Within HSE06 on r2SCAN+rVV10 geometries, P21/c Hf0.5Zr0.5O2 with 3.12% of the cations replaced by Mg, charge-balanced by O vacancies at 1.56% site concentration (clamped to the polar phase's (111) plane at +3% biaxial strain, in its own lowest orientation, one quasi-random Zr16Hf15MgO63 cell) (remark: not checked against measurements) is found to have a theoretical VBM–CBM gap (counting any defect levels) of 5.33 eV.
wurtzite Al0.75Sc0.25N with La on 16.7% of the cation sites ((0001) film at -3% biaxial strain, one quasi-random Al28Sc12La8N48 cell, uniform polarization reversal through the layered hexagonal structure) was studied in HSE06 on r2SCAN+rVV10 geometries, where its theoretical VBM–CBM gap (at the transition state) equals 2.67 eV.
antipolar orthorhombic (Pbca) HfO2 with Al on 6.25% of the cation sites and compensating vacancies on 1.56% of the O sites, with the dopants filling adjacent cation planes in turn, normal to the polar phase's c axis (stress-free, Hf30Al2O63 cell) was studied in r2SCAN+rVV10 (remark: not checked against measurements), where its theoretical VBM–CBM gap (counting any defect levels) equals 4.77 eV.
(Ca, Ta)-codoped GaN in the rocksalt structure (4.17% and 2.08% of cation sites, respectively) (stress-free, one quasi-random Ga45Ca2TaN48 cell) was studied in HSE06 on r2SCAN+rVV10 geometries (remark: this method missed its lab check), where its theoretical VBM–CBM gap (counting any defect levels) equals 1.77 eV.
ZrO2 (polar orthorhombic Pca2₁) doped with Gd on 6.25% of the cation sublattice and charge-balanced by vacancies on 1.56% of O sites ((111) film at 0% biaxial strain, one quasi-random Zr30Gd2O63 cell, lowest unconstrained path found for polarization reversal in 32 formula units) was studied in HSE06 on r2SCAN+rVV10 geometries (remark: 4f levels left out), where its theoretical VBM–CBM gap (at the transition state) equals 5.43 eV.
Within HSE06, P21/c Hf0.5Zr0.5O2 with 3.12% of the cations replaced by Ca, charge-balanced by O vacancies at 1.56% site concentration (stress-free, one quasi-random Zr16Hf15CaO63 cell) (remark: not checked against measurements) is found to have a theoretical VBM–CBM gap (counting any defect levels) of 5.40 eV.
P21/c HfO2 with 6.25% of the cations replaced by Y, charge-balanced by O vacancies at 1.56% site concentration (clamped to the polar phase's (111) plane at +1% biaxial strain, in its own lowest orientation, one quasi-random Hf30Y2O63 cell) was studied in HSE06 on r2SCAN+rVV10 geometries (remark: not checked against measurements), where its theoretical VBM–CBM gap (counting any defect levels) equals 5.02 eV.
Within LDA, antipolar orthorhombic (Pbca) HfO2 with In on 12.5% of the cation sites and compensating vacancies on 3.12% of the O sites (stress-free, one quasi-random Hf28In4O62 cell) (remark: not checked against measurements) is found to have a theoretical VBM–CBM gap (counting any defect levels) of 3.50 eV.
wz-AlN with a cation-site Lu concentration of 25% (stress-free, one quasi-random Al36Lu12N48 cell) was studied in HSE06 on r2SCAN+rVV10 geometries (remark: this method missed its lab check), where its theoretical VBM–CBM gap (counting any defect levels) equals 4.50 eV.
P21/c ZrO2 with 6.25% of the cations replaced by La, charge-balanced by O vacancies at 1.56% site concentration (clamped to the polar phase's (001) plane at +3% biaxial strain, in its own lowest orientation, one quasi-random Zr30La2O63 cell) was studied in HSE06 on r2SCAN+rVV10 geometries (remark: not checked against measurements), where its theoretical VBM–CBM gap (counting any defect levels) equals 5.00 eV.
ZrO2 in the tetragonal P42/nmc phase with 6.25% scandium and 6.25% vanadium substitution on the cation sublattice (stress-free, one quasi-random Zr28Sc2V2O64 cell) was studied in LDA (remark: not checked against measurements), where its theoretical VBM–CBM gap (counting any defect levels) equals 2.41 eV.
rutile-structured TiO2 with Ti-site co-substitution of 2 Ga and 2 Sb per 8-f.u. supercell (lowest arrangement found, stress-free, space group Cmmm) was studied in HSE06 on r2SCAN+rVV10 geometries (remark: not checked against measurements), where its theoretical VBM–CBM gap equals 3.29 eV.
HfO2 in the polar orthorhombic Pca2_1 structure with Mo replacing 6.25% of the cations and 3.12% of the cation sites left empty for charge compensation (stress-free, one quasi-random Hf29Mo2O64 cell, uniform polarization reversal with oxygen crossing the cation planes, through Pbcm) was studied in HSE06 on r2SCAN+rVV10 geometries, where its theoretical VBM–CBM gap (at the transition state) equals 2.97 eV.
Within r2SCAN+rVV10, polar orthorhombic (Pca21) HfO2 with In on 6.25% of the cation sites and compensating vacancies on 1.56% of the O sites ((001) film at -2% biaxial strain, one quasi-random Hf30In2O63 cell) (remark: not checked against measurements) is found to have a theoretical VBM–CBM gap (counting any defect levels) of 3.91 eV.
Within HSE06, P42/nmc tetragonal ZrO2, Yb on 6.25% of cation sites, compensating O vacancies on 1.56% of O sites (stress-free, one quasi-random Zr30Yb2O63 cell) (remark: not checked against measurements; 4f levels left out) is found to have a theoretical VBM–CBM gap (counting any defect levels) of 5.67 eV.
Within HSE06 on r2SCAN+rVV10 geometries, wz-GaN with a cation-site La concentration of 33.3% ((0001) film at +3% biaxial strain, one quasi-random Ga32La16N48 cell) (remark: this method missed its lab check) is found to have a theoretical VBM–CBM gap (counting any defect levels) of 2.24 eV.
HfO2 (polar orthorhombic Pca2₁) doped with Ga on 18.8% of the cation sublattice and charge-balanced by vacancies on 4.69% of O sites (stress-free, one quasi-random Hf26Ga6O61 cell, lowest unconstrained path found for polarization reversal in 32 formula units) was studied in HSE06 on r2SCAN+rVV10 geometries, where its theoretical VBM–CBM gap (at the transition state) equals 5.09 eV.
Within HSE06 on r2SCAN+rVV10 geometries, HfO2 (polar orthorhombic Pca2₁) doped with Fe on 6.25% of the cation sublattice and charge-balanced by vacancies on 1.56% of O sites (stress-free, one quasi-random Hf30Fe2O63 cell, uniform polarization reversal with oxygen crossing the cation planes, through Pbcm) is found to have a theoretical VBM–CBM gap (at the transition state) of 3.68 eV.
Within HSE06 on r2SCAN+rVV10 geometries, P21/c ZrO2 with 6.25% of the cations replaced by Sc, charge-balanced by O vacancies at 1.56% site concentration (clamped to the polar phase's (001) plane at +1% biaxial strain, in its own lowest orientation, one quasi-random Zr30Sc2O63 cell) (remark: not checked against measurements) is found to have a theoretical VBM–CBM gap (counting any defect levels) of 4.99 eV.
Within r2SCAN+rVV10, the perovskite compound BaTiO3 ((110) film at -2% biaxial strain, space group Amm2) (remark: not checked against measurements) is found to have a theoretical VBM–CBM gap of 2.46 eV.
zinc-blende-type AlN alloyed with Zn and Zr at cation fractions of 25% and 25%, respectively (stress-free, one quasi-random Al24Zn12Zr12N48 cell) was studied in HSE06 on r2SCAN+rVV10 geometries (remark: this method missed its lab check), where its theoretical VBM–CBM gap (counting any defect levels) equals 2.35 eV.
monoclinic (P21/c) ZrO2 with Mn on 9.38% of the cation sites and compensating vacancies on 4.69% of the O sites (stress-free, one quasi-random Zr29Mn3O61 cell) was studied in HSE06 (remark: not checked against measurements), where its theoretical VBM–CBM gap (counting any defect levels) equals 3.39 eV.
anatase TiO2 with 1 Ca for Ti and 2 interstitial H in 16 formula units (lowest arrangement found, stress-free, space group C2) was studied in DD-PBE0 on r2SCAN+rVV10 geometries (remark: not checked against measurements), where its theoretical VBM–CBM gap equals 3.66 eV.
Within HSE06 on r2SCAN+rVV10 geometries, HfO2 (polar orthorhombic Pca2₁) doped with Sc on 6.25% of the cation sublattice and charge-balanced by vacancies on 1.56% of O sites ((001) film at -2% biaxial strain, one quasi-random Hf30Sc2O63 cell) (remark: not checked against measurements) is found to have a theoretical VBM–CBM gap (counting any defect levels) of 5.02 eV.